Task: estimate the rev-vdW-DF2//r2SCAN+rVV10 result for the reaction Ga(SCH3)3* + 3 H* (on O) → Ga vacancy holding 3 H + Ga(SCH3)3(g) at a top Ga atom (originally bonded to 3 O) on clean β-Ga2O3(010) surface (1.37 nm² cell) (remark: not checked against measurements; a state may be metastable; the surface is metastable, as it has a lower form).
Answer: desorption energy of the etch product 3.62 eV